Simulation summary

- SrCaAu2Ga2 [P-3m1], (11-20) surface, 4.6 Å film: rev-vdW-DF2 work function 3.43 eV
- Hf2Zr3MoN6 [P31m]: r²SCAN lattice constant a 5.377 Å, lattice constant c 5.516 Å
- Y₂ZnMnO₆ [C2/m], Fe_Mn, on 1 of 4 sublattice sites: r²SCAN+rVV10 net spin moment of the cell 13 μB, largest spin moment on one atom 3.287 μB
- beta-RbCrCl₃(100) surface, d_slab = 12.0 Å: SOGGA (remark: not the ground state) largest spin moment on one atom 3.630 μB
- AgAl₈ [I4/mmm]: LDA volume 15.7 Å³/atom
- BaZn₂Sb₂(100) surface [P4/nmm], d_slab = 10.1 Å: LDA computed band gap 0.00 eV
- SrPdSb, (112̄0)-cut slab, approximately 9 Å thick, indexed in the ordered unit cell, with As on the outermost Sb sites: r²SCAN computed band gap 0.00 eV
- PbSn5Se2S4 [C2]: PBEsol volume 24.9 Å³/atom